Computed values

formula; case; method; remark; electron affinity (from the bulk band edge, mean of both faces) [eV]
freestanding HfO2 membrane with (-111) faces and 5 cation layers, derived from the monoclinic P21/c polymorph; each face with 1 extra O in peroxide form per 44 Å² surface cell; r²SCAN+rVV10; "not checked against measurements; the k-mesh can miss a band edge"; 2.91